DFT results

crystal	case	method	remark	nearest-neighbour La–Zn distance, charge state 0 [Å]	off-center displacement of La (charge state 0) [Å]	nearest-neighbour La–Zn distance, charge state -1 [Å]	off-center displacement of La (charge state -1) [Å]
ZnTe	substitutional lanthanum on the zinc site	r2SCAN+rVV10	this charge state isn't settled	2.93	2.04	2.94	1.21